Calculated properties

compound, case, theory, remark, transition level below conduction band (0/-1) [eV], transition level above valence band (0/-1) [eV]
O interstitial in low-density amorphous InGaZnO4 (5.24 g/cm³), "at a site where it rests at charge 0 as a peroxide ion, with O bonded to Ga at 1.87 Å, Zn at 2.11 Å, and O bonded to Ga at 1.91 Å, In at 2.54 Å", r2SCAN, "a learned potential made the glass; not checked against measurements, and a related check on crystals missed; a single hole may be bound too weakly; one site in one model; a lower form of another sort isn't counted", 0.41, 0.84